Computed values

According to r²SCAN, Zn3RuO5 (space group Pnma) has a largest local moment of 1.04 μ_B, a magnetization of 0.00 T and an E(lowest non-FM order) − E(FM) of -110 meV per magnetic atom.
At the PBEsol level, L21 Fe₂VGe shows a calculated band gap E_g of 0.00 eV.
At the r²SCAN level, NbIn₅Al (space group Cmcm) shows a volume of 22.9 Å³/atom.
At the r²SCAN+rVV10 level, Sn2GeO4 (space group P21) shows a volume of 13.4 Å³/atom.
At the HSE06 level, CsAgBr₂ (space group Cmcm) shows a calculated band gap E_g of 3.30 eV.
According to r²SCANh, thulium(III) sulfide (space group P6₃/mcm) (remark: 4f levels left out) has a calculated minimum direct band gap of 2.55 eV.
According to r²SCAN, ScGaAl₂O₆ (space group Pna2₁) has a calculated density of 4.28 g/cc and a cohesive energy of 6.17 eV atom⁻¹.
At the r²SCAN+rVV10 level, MnFeSnSe₃ (space group P2₁/m) shows a calculated density of 5.76 g/cc, a signed distance to the hull of all other phases (positive above) of 71 meV/atom, a cohesive energy of 3.85 eV atom⁻¹ and a DOS(E_F) of 0.10 per eV per atom.
According to r²SCAN, Gd₂RuO₅ (space group Pnma) has a calculated density of 7.29 g/cc, a signed distance to the hull of all other phases (positive above) of 154 meV/atom and a cohesive energy of 6.24 eV atom⁻¹.
According to r²SCAN+rVV10, CoBi₃ (space group R32) (remark: the magnetic order is undecided) has a net spin moment of 0.47 μB per atom.
According to r²SCAN, a (101̄0)-oriented zirconium nitride surface (space group P6₃/mmc) has a surface energy of 2.21 J/m^2.
According to r²SCAN+rVV10, a (013)-oriented HgSnGeAs₂ surface (space group Imma) has an E_vac − E_F of 4.47 eV.
At the r²SCAN+rVV10 level, LaHfNbO₅ (space group P2₁) shows a calculated density of 7.78 g/cc, a signed distance to the hull of all other phases (positive above) of 28 meV/atom and a cohesive energy of 7.50 eV atom⁻¹.
At the r²SCAN level, Co2B (space group I4/mcm) shows a r2SCAN saturation magnetization μ_0M_s of 1.23 T, a self-consistent r2SCAN anisotropy field of -4.3 T, an upper bound on the magnetic energy product calculated self-consistently with r²SCAN of 0 kJ/m³ and a self-consistent magnetic hardness factor κ at the r2SCAN level of 0.00.
According to r²SCAN+rVV10, MnGaAlTe₃Se (space group P2) has a net spin moment of 0.00 μB per atom.
According to r²SCAN+rVV10, Pt₂InSb (space group Pmn2₁) has a volume of 19.3 Å³/atom.
At the r²SCAN level, a (213̄1)-oriented LiMgH₃ surface (space group R3c) shows a surface energy of 0.72 J/m^2.
According to r²SCAN+U, HoCr₂O₅ (space group P1̄) has a G-modulus of 79 GPa and a Young's modulus (Y) of 204 GPa.
According to r²SCAN+U, Cu₃Co₉O₁₆ (space group Cm) has a G-modulus of 87 GPa and a Young's modulus (Y) of 230 GPa.
At the r²SCAN level, In₃O₅ (space group P3) shows a volume of 12.8 Å³/atom.
At the r²SCAN level, Ba₄Mn₂TaSbO₁₁F (space group Cm) shows a calculated density of 6.99 g/cc, a signed distance to the hull of all other phases (positive above) of 12 meV/atom and a cohesive energy of 5.68 eV atom⁻¹.
According to r²SCAN+rVV10, Fe₂NbSb (space group P4/mmm) has a calculated density of 8.64 g/cc, a signed distance to the hull of all other phases (positive above) of 327 meV/atom, a cohesive energy of 4.73 eV atom⁻¹ and a DOS(E_F) of 0.47 per eV per atom.
According to r²SCAN+U, α-rhodium(III) oxide (spin-paired calculation) has a volume of 10.6 Å³/atom.
According to r²SCAN+U+rVV10, SnVO₂ (space group P3̄) has a calculated density of 5.05 g/cc, a signed distance to the hull of all other phases (positive above) of 90 meV/atom and a DOS(E_F) of 0.33 per eV per atom.
According to r²SCAN, K2GeSi3O9 (space group P63/m) has a net spin moment of 0.00 μB per atom.
According to r²SCAN, K₂Nb₃VO₁₁ (space group P1) has a net spin moment of 0.00 μB per atom.
According to r²SCAN+U, MnFeF₆ (space group C2/c) has a volume of 12.6 Å³/atom.
At the r²SCAN+U level, Cu₂FeAlO₄ (space group R3̄m) (remark: with a gain too small to trust) shows a spin-spiral rotation angle per unit length of 284 ° per nm, a spin-spiral wavelength λ of 13 angstrom and a deviation from collinearity of the nearest mutually rotated spins in the spin spiral of 83 degrees.
At the r²SCAN+U level, Fe₃GaO₆ (space group P1̄) shows a heat of formation of -1.79 eV atom⁻¹.
At the r²SCAN level, ScNb₃Mn₄Be₄ (space group P4̄m2) shows a calculated density of 6.11 g/cc, a cohesive energy of 4.37 eV atom⁻¹ and a DOS(E_F) of 0.616 per eV per atom.
At the r²SCAN level, AcCo₂Si₂ (space group I4/mmm) shows a calculated density of 7.58 g/cc, a cohesive energy of 5.03 eV atom⁻¹ and a DOS(E_F) of 0.683 per eV per atom.
According to r²SCAN+rVV10, Al₂GeSiTe₆ (space group Cm) has a heat of formation of -0.31 eV atom⁻¹.